Calculations on rhombohedral Y$_2$Ru$_3$Cu (space group R$\bar{3}$m, #166) with MACE-MPA-0 (machine-learned potential) yield a Hill shear modulus of 41.86 GPa, a Hill Young's modulus E$_H$ of 114.4 GPa, an elastic modulus C$_{11}$ of 229.5 GPa, an elastic modulus C$_{12}$ of 151.0 GPa, an elastic modulus C$_{13}$ of 93.60 GPa and an elastic modulus C$_{33}$ of 180.5 GPa.

With HSE, we obtain for cubic CdYAuGa (space group F$\bar{4}$3m, #216) a Hill shear modulus of 25.24 GPa, a Hill Young's modulus E$_H$ of 68.53 GPa, an elastic modulus C$_{11}$ of 100.7 GPa, an elastic modulus C$_{12}$ of 70.18 GPa, an elastic modulus C$_{44}$ of 35.37 GPa and a Poisson's ratio (Hill) of 0.358.

Calculations on monoclinic Sc$_2$CrN$_3$ (space group C2/m, #12) with GGA-PBEsol yield a Hill shear modulus of 169.5 GPa, a Hill Young's modulus E$_H$ of 404.6 GPa, a largest local magnetic moment (spin contribution) of 2.284 μ_B, a Poisson's ratio (Hill) of 0.194, a longitudinal wave speed c$_L$ in a polycrystal of 9.475 km/s and a S-wave velocity of the polycrystalline material of 5.839 km/s.

Calculations on Sr4Po3S (space group Pm-3m) with PET-MAD-S 1.6 (machine-learned potential) yield a Hill shear modulus of 22.94 GPa, a Hill Young's modulus E$_H$ of 56.24 GPa, a highest Γ-point phonon frequency of the simulation cell of 137.6 cm-1, a Poisson's ratio (Hill) of 0.226, a longitudinal wave speed c$_L$ in a polycrystal of 3.372 km/s and a S-wave velocity of the polycrystalline material of 2.007 km/s.